Simulation summary

* amorphous SiO2 with 4.1 OH per nm², reaction C6H4N3* + H* → benzotriazole at a full inhibitor layer of benzotriazole (bound by benzotriazole + OH* → C6H4N3* + H2O; 2.1 per nm²), 1.45 nm² cell: transition-state theory on rev-vdW-DF2//r2SCAN+rVV10 (remark: r2SCAN+rVV10 missed its lab check on layers' densities and losses; one patch of a glass that a learned potential made; the slab has a lower form) Arrhenius activation energy of desorption of the gaseous product (250 °C) 0.74 eV, log10 of the rate constant of desorption of the gaseous product in s⁻¹ (250 °C) 10.0
* the reaction C2H2* + O* → CHC* + OH* on Co(0001): r2SCAN+rVV10//rev-vdW-DF2 (remark: not checked against measurements) reaction energy (each species adsorbed separately) 0.44 eV
* amorphous InGaZnO4 of low density (5.53 g/cm³), Zn atom (bonded to 4 O; 3.55 Å from the defect) at an O vacancy (charge +2; the missing O was bonded to 2 In, 1 Ga and 1 Zn; nearest metals Zn at 2.2 Å, In at 2.5 Å, In at 2.6 Å, Ga at 3.0 Å and Ga at 3.3 Å): r2SCAN (remark: not checked against measurements; a learned potential made the glass; includes a lasting rearrangement of the glass; without the cell's charged background, about 0.2 eV higher per unit of positive charge; with the core hole its sign may differ) initial-state Zn 1s binding-energy shift (relative to its element's mean in the defect-free film) 0.04 eV, initial-state Zn 1s binding-energy shift (relative to the same atom without the defect) 0.06 eV
* reaction Ru(Me-amd)2(CO)* → Ru(Me-amd)(CO)* + Me-amd* on Ru(10-11), Me-amd: N,N'-dimethylacetamidinate: r2SCAN+rVV10//rev-vdW-DF2 (remark: the same calculation in rev-vdW-DF2 missed its lab check) activation barrier from the adsorbed reactant 0.63 eV
* gas-phase reaction Co(tmeda)Cl2 → Co(CH3N(CH2)CH2CH2N(CH3)CH3)Cl + HCl, tmeda: tetramethylethylenediamine: RPBE//ωB97M-V (remark: the same calculation in ωB97M-V missed its lab check on main-group barriers; the saddle lies below the separated products; a bond opens before this saddle, over an unknown barrier) activation enthalpy at 298 K (one step) 188.8 kJ/mol
* baddeleyite-type HfO2, substitutional Al impurity at the Hf site (AlHf), charge +1, no free-carrier scattering, 1e20 defects/cm³, averaged over directions: HSE06 (partly with r2SCAN force constants) + T-matrix and Boltzmann transport (remark: the same calculation in r2SCAN missed its lab check on dopants that give free carriers; the defect's scattering is probably a little low; the host's anharmonic force constants fit less well than usual; rough, as a distortion around the defect is nearly unstable) lattice thermal conductivity at 200 K 12.7 W/(m K), lattice thermal conductivity at 400 K 7.35 W/(m K), lattice thermal conductivity at 600 K 5.35 W/(m K)
* gas-phase dissociative electron attachment e⁻ + SnCl2(SMe2) → SnCl(SMe2) + Cl⁻: B2GP-PLYP-D3(BJ)//ωB97X-D3(BJ) (remark: not checked against measurements) thermochemical threshold energy at 0 K 0.51 eV
* N2H4(ads) on Mo(111): optB88-vdW//rev-vdW-DF2 (remark: the same calculation in rev-vdW-DF2 missed its lab check) adsorption energy (negative if bound) -1.46 eV, formation energy (against NH3(g) and H2(g)) 0.43 eV
* α-Al2O3, pair made of an Al vacancy and a substitutional Ge impurity at the Al site (VAl–GeAl), charge -1, spin 1/2, about C1 symmetry, nucleus: Al with 6 O at 1.86 to 1.94 Å, 1.89 Å from the atom with the most spin: r2SCAN on HSE06 geometries (remark: the isotropic part lacks core polarization) isotropic ²⁷Al hyperfine coupling a -18.8 MHz, axial ²⁷Al hyperfine coupling b (A∥ = a + 2b) 0.87 MHz
* the gas-phase dissociative ionization e⁻ + Et2O → CH3CHOCH2CH3⁺ + H + 2 e⁻, parent molecule: diethyl ether: CCSD(T)//ωB97X-D3(BJ) thermochemical threshold energy at 0 K 10.15 eV
* free pair of neutral arsenic and indium atoms, lowest electronic state found, relative to the separate atoms: scalar-relativistic r2SCAN (remark: not checked against measurements) interaction energy (2.2 Å apart) -1.157 eV, interaction energy (2.4 Å apart) -1.699 eV
* β-Si3N4, pair made of an O interstitial defect and a H interstitial defect (O_i–H_i), net spin 1 μB at charge 0 and 0 μB at charge -1, in a metastable form at charge 0: HSE06 (remark: one charge is never the lowest (negative U)) transition level above valence band (0/-1) 1.10 eV, transition level below conduction band (0/-1) 4.67 eV
* interstitial O at the Si-terminated NiSi2(111)/Ta-terminated WC-type TaN(0001) coincidence interface, one solute atom per 0.88 nm², matched at 7:12 surface cells, rotated by 10.9°, TaN strained by -1% and -1%: r2SCAN (remark: not checked against measurements; an idealized interface, with no sites tried inside the TaN; the host has moments that may be an artifact; the conductor would break within itself first) free-surface segregation energy from an interstitial site in bulk NiSi2 (negative if bound) (solute on the TaN fracture surface) -4.64 eV
* amorphous Ru20Al80, melt-quenched: PBEsol (remark: a learned potential made the glass) typical distance from Ru to the nearest Ru 3.13 Å, typical distance from Ru to the nearest Al 2.47 Å, typical distance from Al to the nearest Al 2.63 Å
* ZnO (P63mc), I2 stacking fault on (0001), under 3% compressive strain along the plane's normal, counting the work against that constant stress: HSE06 on r2SCAN geometries step in an electron's potential energy across the fault (going towards the cation face) -0.264 eV
* a 3-atom Ir cluster on Si(100)-(2×1), with one F on each dimer atom, lowest form found, including any reaction with the surface: PBEsol (remark: the same calculation in r2SCAN+rVV10 missed its lab check; an atom lies within the surface; may include a change of the surface itself; it reacts with the surface, and a lower structure may well be missing) binding energy per atom against isolated adatoms (positive if bound) 0.95 eV
* the reaction SiBrCl* → SiCl* + Br* on Si/Ti-terminated C54-TiSi2(131) (axes a < b < c): r2SCAN+rVV10//rev-vdW-DF2 (remark: the same calculation in rev-vdW-DF2 missed its lab check; further bonds break past the saddle) activation barrier from the adsorbed reactant 0.01 eV
* monoclinic ZrO2, substitutional Pb impurity at the Zr site (PbZr), in its lowest form at each charge: HSE06 (remark: it may have changed its form; not checked against measurements) change in formation energy at -2% biaxial strain in the (001) plane (charge -2, Fermi level at the valence band top) 689 meV
* free pair of neutral titanium and palladium atoms, lowest electronic state found, relative to the separate atoms: scalar-relativistic ωB97M-V (remark: not checked against measurements) interaction energy (2 Å apart) -1.074 eV
* the gas-phase dissociative ionization e⁻ + AlH3(NEtMe2) → AlH2(NEtMe2)⁺ + H + 2 e⁻: PBE0-D3(BJ)//ωB97X-D3(BJ) (remark: not checked against measurements) thermochemical threshold energy at 0 K 8.66 eV